Calculated properties

orthorhombic tantalum silicide TaSi2 (space group Fddd), V_{Ta}^×, 36-atom simulation cell, Ta-rich chemical potentials by PET-OMAD-S (machine-learned potential) -> formation energy 3.26 eV
tetragonal lead titanium tin oxide Pb2TiSnO6 (space group I4mm), O_{i}^×, 30 atoms per supercell, pure elements as reference by GGA-PBEsol -> formation energy 3.52 eV
monoclinic ordered Si0.5Ge0.5 (space group Cm), V_{Ge}^× (site 1 of 6), 36-atom simulation cell, Ge-rich chemical potentials by PET-OMAD-S (machine-learned potential) -> formation energy 2.63 eV
rhombohedral intermetallic PdNi (space group R-3m), Ni_{Pd}^×, 32-atom simulation cell, Ni-rich chemical potentials by GGA-PBE -> formation energy 0.14 eV
Zr10Al6O (space group P-31m), neutral Zr vacancy (site 2 of 3), 34-atom cell, from the pure elements by GGA-PBE -> formation energy 2.51 eV
cubic intermetallic LiRuZn2 (space group Fm-3m), Ru_{Li}^×, 32 atoms per supercell, pure elements as reference by GGA-PBE -> formation energy 0.93 eV
trigonal ordered WS0.5Se0.5Te (space group P3m1), H_{i}^×, 24 atoms per supercell, pure elements as reference by PET-OMat-S (machine-learned potential) (remark: doubtful: it includes the strain energy of another functional's geometry) -> formation energy 0.41 eV
tetragonal WSi2 (space group I4/mmm), neutral W-on-Si antisite, under -0.5% of biaxial strain in the (001) plane, 27-atom cell, W-rich by PET-MAD-S 1.6 (machine-learned potential) -> formation energy 2.55 eV
tetragonal ordered MgGe0.5Si0.5N2 (space group I-4), V_{Mg}^× (site 2 of 2), 40 atoms per supercell, pure elements as reference by GGA-PBEsol -> formation energy 6.54 eV
W2MoN3 (space group P-6m2), neutral W vacancy, 24-atom cell, from the pure elements by GGA-PBEsol (remark: doubtful: it includes the strain energy of another functional's geometry) -> formation energy -1.29 eV
C49 HfSi2 (space group Cmcm), neutral Si vacancy (next to 6 Hf and 2 Si), 30-atom cell, Si-rich by PET-OMat-S (machine-learned potential) -> formation energy 0.85 eV
marcasite-type FeP2 (space group Pnnm), neutral P-on-Fe antisite, 24-atom cell, P-rich by GGA-PBE -> formation energy 2.26 eV
orthorhombic ordered In0.25Al0.75As0.25P0.25Sb0.5 (space group Pmm2), Al_{In}^×, 32 atoms per supercell, pure elements as reference by PET-MAD-S 1.6 (machine-learned potential) -> formation energy -0.35 eV
trigonal cadmium tin sulfide Cd2SnS3 (space group P-3m1), V_{S}^× (next to 3 Cd and 3 Sn), 24 atoms per supercell, pure elements as reference by MACE-MPA-0 (machine-learned potential) -> formation energy 1.47 eV
cubic manganese selenide MnSe2 (space group Pa-3), V_{Mn}^×, 24-atom simulation cell, Se-rich chemical potentials by PET-OMat-S (machine-learned potential) (remark: not the ground state) -> formation energy 0.52 eV
rhombohedral magnesium aluminum antimonide Mg4AlSb (space group R-3m), V_{Sb}^×, 24 atoms per supercell, pure elements as reference by PET-MAD-S 1.6 (machine-learned potential) -> formation energy 3.04 eV